## copper vacancy on the (001)-oriented surface of C2/m-structured CuAl with both Al and Cu in the terminating layer, ideal cut, lowest-energy termination, cell with β = 125°
PBEsol + transition-state theory with r²SCAN vibrations results
remark: the same calculation in r2SCAN missed its lab check on pure metals' adatoms; a lower path may exist
decimal logarithm of the defect diffusivity in cm²/s for surface migration across [01̄0] at 300 °C: -16.7
log₁₀ δD (surface mass transport, cm³/s, 100 °C, across [01̄0], stoichiometric): -35.3
log₁₀ δD (surface mass transport, cm³/s, 300 °C, across [01̄0], stoichiometric): -25.7
log₁₀ δD (surface mass transport, cm³/s, 400 °C, across [01̄0], stoichiometric): -23.0

## Mo vacancy on Mo/Si-terminated A15 Mo3Si(100), ideal cut, lowest-energy termination
PBEsol + transition-state theory with r²SCAN vibrations results
remark: the same calculation in r2SCAN missed its lab check on pure metals' adatoms
log₁₀ D_defect (cm²/s, 300 °C, slower of two orthogonal surface axes): -27.5
stoichiometric-crystal log₁₀ of the surface mass-transport coefficient δD in cm³/s at 100 °C, along the harder of two perpendicular surface diffusion directions: -61.5
stoichiometric-crystal log₁₀ of the surface mass-transport coefficient δD in cm³/s at 300 °C, along the harder of two perpendicular surface diffusion directions: -42.9
stoichiometric-crystal log₁₀ of the surface mass-transport coefficient δD in cm³/s at 400 °C, along the harder of two perpendicular surface diffusion directions: -37.8

## HfAl in Cmcm, interstitial Al
r²SCAN + transition-state theory with r²SCAN vibrations results
remark: this method missed its lab check on diffusion in compounds
lg D of the migrating defect in the [010] direction (b axis), D in cm² s⁻¹, 300 °C: -15.2

## NbAl₃ in I4/mmm, Al_Nb-V_Nb pair, D022 structure
RPBE + transition-state theory with r²SCAN vibrations results
remark: the same calculation in r2SCAN missed its lab check on diffusion in compounds
base-10 logarithm of the point-defect diffusivity (cm²/s) at 300 °C for migration within the basal plane: -38.6

## LuSi in Cmcm, Si self-interstitial (Siᵢ)
r²SCAN + transition-state theory with r²SCAN vibrations results
remark: this method missed its lab check on diffusion in compounds
lg D of the migrating defect in the [010] direction (b axis), D in cm² s⁻¹, 300 °C: -13.4

## HfSi in Pnma, Hf_Si-V_Si pair
PBEsol + transition-state theory with r²SCAN vibrations results
remark: the same calculation in r2SCAN missed its lab check on diffusion in compounds
lg D of the migrating defect in the [010] direction (b axis), D in cm² s⁻¹, 300 °C: -19.4

## surface monovacancy on fcc Al(311), ideal cut
r²SCAN + transition-state theory with r²SCAN vibrations results
remark: this method missed its lab check on pure metals' adatoms
base-10 logarithm of the defect diffusion coefficient (cm²/s) parallel to [01̄1] at 300 °C: -7.3
log10 of the mass-transfer surface diffusivity δ_s·D_s in cm^3/s along [01̄1] at 100 °C: -20.8
log10 of the mass-transfer surface diffusivity δ_s·D_s in cm^3/s along [01̄1] at 300 °C: -17.0
log10 of the mass-transfer surface diffusivity δ_s·D_s in cm^3/s along [01̄1] at 400 °C: -16.0

## Si-site vacancy at the Rh/Si-terminated surface of the MnP-type RhSi(010) slab, ideal cut
r²SCAN + transition-state theory with r²SCAN vibrations results
remark: this method missed its lab check on pure metals' adatoms; a lower path may exist
base-10 logarithm of the defect diffusion coefficient (cm²/s) parallel to [100] at 300 °C: -13.1
log10 of the surface diffusion coefficient for mass transport times layer thickness, δD_s in cm³/s, at 100 °C along [100] for the stoichiometric crystal: -37.7
log10 of the surface diffusion coefficient for mass transport times layer thickness, δD_s in cm³/s, at 300 °C along [100] for the stoichiometric crystal: -27.6
log10 of the surface diffusion coefficient for mass transport times layer thickness, δD_s in cm³/s, at 400 °C along [100] for the stoichiometric crystal: -24.8

## Al3Ta in I4/mmm, interstitial Ta, D022 structure
r²SCAN + transition-state theory with r²SCAN vibrations results
remark: this method missed its lab check on diffusion in compounds; its lowest form is Ta on Al's site plus Al interstitial
base-10 logarithm of the point-defect diffusivity (cm²/s) at 300 °C for migration within the basal plane: -22.7

## Al atom adsorbed on the Al-terminated (101) surface of Al₄Ca (space group I4/mmm), ideal cut, lowest-energy termination
PBEsol + transition-state theory with r²SCAN vibrations results
remark: the same calculation in r2SCAN missed its lab check on pure metals' adatoms; this ideal face wouldn't be stable in equilibrium
decimal logarithm of the defect diffusivity in cm²/s for surface migration across [010] at 300 °C: -8.4

## AlZr in Cmcm, Al self-interstitial (Alᵢ)
PBEsol + transition-state theory with r²SCAN vibrations results
remark: the same calculation in r2SCAN missed its lab check on diffusion in compounds
lg D of the migrating defect in the [010] direction (b axis), D in cm² s⁻¹, 300 °C: -13.6